With DFT (r2SCAN), we obtain for Ba3Si2GeO9 (No. 166) (remark: doubtful: the cell and its end members may not have kept one structure) an E_mix (ref. BaSiO3 and BaGeO3, both R-3m) of 40.03 meV/atom.